Relaxed structures from a DFT study of these cases:
- an As dangling bond (backed by two Ga and one Al) with O in place of the As near the interface of Al2O3 on As-terminated GaAs(001)
- an As dangling bond (backed by two Ga and one Al) near the interface of Al2O3 on As-terminated GaAs(001)

They can include metastable forms and reference structures, such as a clean host or a free molecule. Learned potentials proposed many of the starting structures, and made any amorphous part.

A periodic cell (Al56As55Ga48H3O79), relaxed in HSE06:
241
Lattice="11.3358 0 0 0 11.3358 0 -0.0883 -0.3394 31.3893" pbc="T T T"
As 9.617 3.468 0.162
As 3.501 3.676 0.318
As 7.553 7.351 0.312
As 0.852 0.365 0.394
As 10.402 9.898 0.549
As 4.876 10.182 0.731
As 6.568 0.628 0.905
O 1.448 6.767 0.967
Ga 8.594 5.336 1.425
Ga 11.21 2.531 1.68
Ga 5.318 2.759 1.739
Ga 2.57 5.507 1.705
Ga 0.326 7.855 1.88
Ga 5.898 8.201 1.882
Ga 2.774 11.029 1.873
Ga 8.624 10.905 2.03
As 7.07 3.998 2.992
As 9.899 6.678 3.113
As 4.254 6.784 3.081
As 1.334 3.905 3.163
As 9.945 1.145 3.283
As 4.137 1.189 3.267
As 1.486 9.512 3.275
As 7.164 9.565 3.433
Ga 5.667 5.353 4.502
Ga 8.413 2.576 4.554
Ga 11.266 5.28 4.599
Ga 0.015 10.984 4.636
Ga 2.74 2.581 4.675
Ga 2.912 8.113 4.655
Ga 8.593 8.08 4.689
Ga 5.626 11.065 4.651
As 7.065 1.137 6.028
As 9.846 3.915 6.045
As 4.248 3.975 6.006
As 1.411 6.7 6.004
As 7.067 6.71 6.029
As 1.393 1.083 6.068
As 4.251 9.6 6.061
As 9.958 9.565 6.066
Ga 5.636 2.542 7.438
Ga 0.036 8.135 7.449
Ga 5.679 8.172 7.447
Ga 8.492 11.008 7.43
Ga 11.281 2.487 7.454
Ga 2.822 5.337 7.464
Ga 8.461 5.32 7.482
Ga 2.821 11.006 7.483
As 4.249 1.107 8.868
As 9.888 1.073 8.888
As 1.39 3.901 8.862
As 7.047 3.913 8.896
As 4.24 6.772 8.871
As 9.911 6.75 8.857
As 1.411 9.56 8.881
As 7.086 9.591 8.867
Ga 2.814 2.498 10.295
Ga 8.467 2.494 10.305
Ga 11.303 5.319 10.278
Ga 5.651 5.361 10.294
Ga 2.824 8.166 10.314
Ga 8.499 8.159 10.284
Ga -0.03 10.957 10.286
Ga 5.676 11.031 10.282
As 1.398 1.039 11.674
As 7.093 1.073 11.749
As 4.234 3.951 11.698
As 9.847 3.953 11.71
As 1.393 6.713 11.705
As 7.094 6.745 11.725
As 4.246 9.62 11.687
As 9.877 9.564 11.732
Ga 11.255 2.451 13.006
Ga 5.691 2.572 13.097
Ga 11.268 8.086 13.107
Ga 5.69 8.226 13.07
Ga 2.838 11.011 13.141
Ga 2.805 5.318 13.158
Ga 8.452 5.334 13.24
Ga 8.496 10.98 13.211
As 1.361 3.772 14.431
As 9.956 1.093 14.541
As 4.265 1.194 14.484
As 4.295 6.817 14.491
As 1.383 9.496 14.46
As 7.039 9.544 14.616
As 7.041 3.888 14.683
As 9.91 6.733 14.668
Ga 11.226 5.035 15.901
Ga 2.835 8.178 15.911
Ga 0.109 10.973 15.906
Ga 5.667 11.138 15.905
Ga 2.798 2.496 15.984
Ga 5.49 5.311 16.01
Ga 8.536 2.425 16.085
Ga 8.54 8.229 16.123
As 1.933 6.056 16.993
As 3.693 10.211 17.14
As 9.546 10.18 17.139
As 1.86 0.606 17.394
As 3.7 4.35 17.424
As 10.137 3.581 17.501
As 7.05 6.68 17.493
As 7.038 1.024 17.556
H 5.941 2.111 17.73
H 1.457 6.301 18.411
Al 8.696 5.196 18.567
Al 10.032 9.845 19.402
Al 4.237 10.256 19.485
O 9.734 6.106 19.662
Al 6.383 7.385 19.708
O 10.891 8.329 19.935
O 5.058 8.721 19.994
O 5.303 0.28 20.092
O 8.191 4.324 20.135
O 8.407 10.13 20.119
O 2.236 7.487 20.213
O 2.572 10.293 20.163
Al 7.269 0.122 20.28
O 2.73 1.979 20.26
Al 1.486 0.554 20.404
O 5.482 3.243 20.428
Al 1.185 9.065 20.378
O 0.065 10.641 20.402
O 5.119 6.252 20.451
O 8.253 1.594 20.577
Al 4.445 1.788 20.574
O 0.262 1.944 20.617
O 0.357 4.62 20.602
Al 1.554 5.899 20.743
Al 3.937 7.552 20.696
Al 7.251 3.066 20.818
O 2.844 4.669 20.793
O 7.728 7.744 20.777
Al 1.534 3.254 20.922
Al 9.885 4.749 20.892
Al 9.577 7.417 20.879
Al 4.591 4.691 21.133
Al 9.984 1.649 21.294
Al 7.864 9.227 21.854
O 9.693 3.267 22.061
O 9.712 6.053 22.128
O 9.595 8.878 22.128
O 7.199 10.906 22.114
O 1.059 9.038 22.153
O 1.806 0.596 22.268
O 4.413 1.698 22.346
O 3.765 7.717 22.431
Al 10.922 10.089 22.366
O 10.141 0.369 22.483
O 1.337 6.362 22.46
O 7.014 2.928 22.598
O 1.487 3.424 22.862
O 4.842 4.525 22.854
Al 3.431 0.384 23.021
Al 2.071 7.9 22.998
O 4.151 10.231 22.97
O 6.676 8.511 23.178
Al 4.935 8.792 23.281
Al 5.453 2.618 23.447
Al 8.574 3.068 23.42
Al 1.368 1.776 23.532
Al 1.321 5.049 23.633
Al 7.508 0.221 23.741
Al 9.517 5.951 23.842
O 8.647 1.538 24.204
O 11.171 10.265 24.177
O 6.017 0.944 24.363
O 8.506 4.521 24.376
Al 10.043 0.374 24.497
O 2.756 1.136 24.487
O 11.101 5.389 24.541
O 8.76 7.39 24.463
O -0.012 1.719 24.551
Al 4.608 5.056 24.588
O 2.748 5.595 24.55
O 8.642 10.407 24.558
O 2.046 8.438 24.664
Al 6.736 7.67 24.835
O 4.979 3.333 24.959
O 6.298 5.936 25.035
O 4.911 8.226 24.952
Al 9.123 8.888 25.345
Al 0.769 9.484 25.387
Al 3.461 9.011 25.814
Al 7.522 4.908 25.858
Al 5.61 0.376 26
O 4.258 10.595 25.95
Al 2.862 0.534 26.17
Al -0.012 1.954 26.313
Al 10.811 5.064 26.31
Al 2.701 6.054 26.316
O 7.582 8.508 26.274
O 10.731 8.74 26.308
O 1.933 10.313 26.346
O 10.313 0.502 26.499
O 4.109 5.05 26.465
O 9.046 5.609 26.638
Al 4.734 3.407 26.737
O 4.446 1.523 26.824
O 1.684 1.812 26.832
O 10.648 3.446 26.753
O 6.982 0.071 26.931
O 1.08 5.631 26.896
O 6.557 3.868 26.979
O 3.118 7.678 26.976
Al 7.728 8.382 28.005
Al 11.111 8.697 28.131
Al 10.318 0.342 28.277
O 3.801 3.173 28.415
Al 8.869 5.614 28.422
O 7.448 6.711 28.499
Al 6.932 0.124 28.646
Al 1.646 2.325 28.568
O 9.409 8.606 28.629
Al 4.437 1.406 28.727
O 0.993 7.578 28.73
O 0.204 10.363 28.653
O 11.147 1.824 28.768
Al 6.797 3.578 28.753
Al 1.018 5.695 28.752
Al 2.93 7.694 28.785
O 8.471 4 28.925
O 10.549 5.454 28.87
O 5.123 -0.242 28.981
O 6.224 1.93 28.988
O 8.798 0.008 29.116
O 2.649 0.91 29.09
O 2.824 5.898 29.129
O 1.078 3.894 29.155
O 7.107 9.528 29.216
Al 10.556 3.563 29.346
O 4.822 7.776 29.294
O 5.643 4.871 29.418
O 2.924 9.422 29.372
Al 3.876 4.497 29.643
Al 1.749 10.752 29.583
Al 6.113 6.572 29.749
Al 4.745 9.542 29.731
Al 8.801 9.729 29.978
H 6.839 0.431 30.829

A periodic cell (Al56As55Ga48H3O79, charge +1, net moment 1 μB), relaxed in HSE06:
241
Lattice="11.3358 0 0 0 11.3358 0 -0.0883 -0.3394 31.3893" pbc="T T T"
As 9.681 3.51 0.02
As 3.497 3.656 0.323
As 7.571 7.362 0.286
As 0.861 0.365 0.382
As 10.421 9.893 0.55
As 4.885 10.183 0.733
As 6.581 0.623 0.898
O 1.466 6.775 0.947
Ga 8.64 5.325 1.351
Ga 11.212 2.555 1.598
Ga 5.335 2.753 1.729
Ga 2.573 5.509 1.694
Ga 0.341 7.858 1.863
Ga 5.916 8.205 1.87
Ga 2.783 11.036 1.863
Ga 8.641 10.907 2.023
As 7.097 4.008 2.948
As 1.331 3.903 3.135
As 9.91 6.671 3.08
As 4.269 6.785 3.06
As 9.964 1.172 3.238
As 4.147 1.192 3.257
As 1.499 9.515 3.26
As 7.18 9.568 3.422
Ga 8.426 2.585 4.517
Ga 5.69 5.355 4.468
Ga 2.746 2.592 4.649
Ga 11.274 5.282 4.572
Ga 2.927 8.116 4.633
Ga 0.026 11.001 4.6
Ga 5.637 11.068 4.633
Ga 8.612 8.075 4.662
As 1.404 1.09 6.045
As 7.081 1.145 6.001
As 9.855 3.919 6.022
As 4.264 3.982 5.978
As 1.422 6.704 5.978
As 7.082 6.711 6.006
As 4.262 9.603 6.043
As 9.976 9.571 6.033
Ga 5.649 2.547 7.407
Ga 11.292 2.494 7.426
Ga 2.836 5.343 7.432
Ga 0.052 8.141 7.42
Ga 5.692 8.175 7.419
Ga 8.508 11.011 7.391
Ga 8.473 5.323 7.457
Ga 2.832 11.012 7.456
As 4.261 1.114 8.845
As 1.402 3.908 8.837
As 4.251 6.777 8.847
As 9.926 6.752 8.835
As 7.102 9.596 8.836
As 9.899 1.076 8.859
As 7.057 3.918 8.876
As 1.425 9.565 8.861
Ga 8.509 8.163 10.248
Ga 5.694 11.035 10.245
Ga 2.826 2.509 10.264
Ga 8.478 2.492 10.271
Ga -0.02 5.318 10.255
Ga 5.657 5.366 10.266
Ga 2.839 8.171 10.288
Ga -0.018 10.967 10.252
As 1.41 1.045 11.648
As 7.101 1.079 11.728
As 9.862 3.937 11.692
As 4.242 3.959 11.679
As 1.403 6.72 11.687
As 7.107 6.749 11.698
As 4.277 9.622 11.663
As 9.887 9.571 11.702
Ga 11.28 2.449 12.997
Ga 5.7 2.579 13.072
Ga 2.814 5.327 13.135
Ga 11.272 8.1 13.072
Ga 5.705 8.217 13.05
Ga 2.872 11.028 13.091
Ga 8.453 5.319 13.193
Ga 8.505 10.978 13.169
As 1.361 3.793 14.421
As 1.417 9.509 14.405
As 9.927 1.101 14.536
As 4.262 1.216 14.462
As 4.304 6.829 14.477
As 9.909 6.723 14.619
As 7.03 9.585 14.607
As 7.039 3.904 14.663
Ga 0.21 11.081 15.8
Ga 5.641 -0.164 15.901
Ga 11.225 5.054 15.895
Ga 2.845 8.198 15.89
Ga 2.804 2.529 15.965
Ga 5.477 5.314 15.999
Ga 8.436 8.133 16.033
Ga 8.535 2.473 16.071
As 1.929 6.09 16.978
As 9.979 9.726 17.086
As 3.692 10.226 17.15
As 1.877 0.638 17.388
As 3.685 4.378 17.424
As 7.083 1.006 17.521
As 10.141 3.6 17.499
As 7.032 6.664 17.52
H 6.063 2.118 17.772
H 1.475 6.369 18.393
Al 8.701 5.197 18.597
Al 10.037 9.853 19.47
Al 4.227 10.262 19.508
O 9.716 6.116 19.704
Al 6.364 7.4 19.738
O 10.883 8.332 19.977
O 5.034 8.722 20.014
O 8.408 10.161 20.039
O 5.316 0.285 20.096
O 8.184 4.321 20.152
O 2.56 10.309 20.186
Al 7.267 0.113 20.322
O 2.717 1.973 20.287
O 2.212 7.483 20.254
O 5.468 3.24 20.433
Al 1.179 9.071 20.421
O 0.062 10.654 20.413
Al 1.472 0.565 20.461
O 5.106 6.256 20.471
O 8.241 1.593 20.582
Al 4.436 1.784 20.598
O 0.247 1.953 20.628
O 0.339 4.625 20.636
Al 3.918 7.55 20.73
Al 7.237 3.063 20.832
O 2.826 4.672 20.828
Al 1.533 5.899 20.808
O 7.714 7.768 20.805
Al 9.87 4.758 20.939
Al 9.567 7.422 20.926
Al 1.517 3.257 20.966
Al 4.579 4.689 21.148
Al 9.975 1.657 21.315
Al 7.833 9.191 21.942
O 9.675 3.267 22.082
O 9.579 8.908 22.142
O 7.22 10.886 22.125
O 9.699 6.059 22.179
O 1.042 9.05 22.192
O 1.764 0.611 22.313
O 4.396 1.687 22.363
Al 10.913 10.111 22.43
O 10.146 0.393 22.513
O 1.293 6.362 22.517
O 3.738 7.715 22.462
O 7 2.895 22.604
O 1.455 3.427 22.904
O 4.842 4.513 22.86
Al 3.399 0.385 23.047
Al 2.044 7.897 23.043
O 4.135 10.239 22.954
O 6.641 8.509 23.211
Al 4.897 8.8 23.315
Al 8.554 3.055 23.437
Al 5.441 2.599 23.461
Al 1.33 1.785 23.604
Al 1.282 5.046 23.702
Al 7.513 0.216 23.765
Al 9.498 5.932 23.905
O 8.637 1.536 24.239
O 11.178 10.303 24.225
O 6.014 0.928 24.374
O 8.456 4.507 24.375
O 2.739 1.131 24.513
O 8.738 7.397 24.469
Al 10.038 0.397 24.585
Al 4.588 5.043 24.59
O 11.064 5.349 24.631
O 2.748 5.604 24.557
O 8.642 10.399 24.575
O -0.037 1.772 24.656
O 2.029 8.45 24.701
Al 6.702 7.666 24.867
O 4.951 3.318 24.962
O 6.259 5.933 25.035
O 4.887 8.235 24.982
Al 9.102 8.878 25.374
Al 0.756 9.495 25.436
Al 7.468 4.888 25.852
Al 3.444 9.022 25.857
Al 5.613 0.371 26.019
O 4.252 10.601 25.96
Al 2.861 0.542 26.198
Al 2.717 6.06 26.325
O 7.555 8.511 26.288
O 10.715 8.726 26.33
O 1.931 10.32 26.388
O 10.291 0.48 26.528
Al -0.025 1.952 26.452
O 4.106 5.037 26.475
Al 10.78 5.095 26.453
O 8.97 5.607 26.603
Al 4.709 3.392 26.742
O 4.453 1.521 26.844
O 1.712 1.851 26.834
O 6.989 0.068 26.947
O 1.116 5.613 26.891
O 10.601 3.453 26.961
O 6.523 3.843 26.979
O 3.12 7.677 27.002
Al 7.695 8.386 28.017
Al 11.091 8.651 28.163
Al 10.32 0.276 28.305
O 3.742 3.152 28.435
Al 8.819 5.646 28.387
O 7.396 6.714 28.482
Al 1.746 2.353 28.576
O 10.545 5.504 28.637
O 9.382 8.572 28.645
Al 6.937 0.111 28.665
Al 4.445 1.386 28.748
O 11.203 1.754 28.692
Al 1.039 5.691 28.743
O 0.202 10.311 28.668
Al 6.787 3.572 28.752
O 0.998 7.559 28.753
Al 2.935 7.685 28.813
O 8.458 4.022 28.879
O 5.13 -0.255 28.983
O 6.217 1.927 29.002
O 8.797 -0.03 29.141
O 2.667 0.883 29.086
Al 10.537 3.525 29.06
O 1.052 3.895 29.105
O 2.831 5.886 29.149
O 7.083 9.518 29.235
O 4.813 7.764 29.312
O 5.632 4.855 29.421
O 2.93 9.413 29.383
Al 1.75 10.736 29.58
Al 3.871 4.486 29.665
Al 4.753 9.533 29.741
Al 6.096 6.562 29.758
Al 8.776 9.684 30.017
H 6.844 0.439 30.821
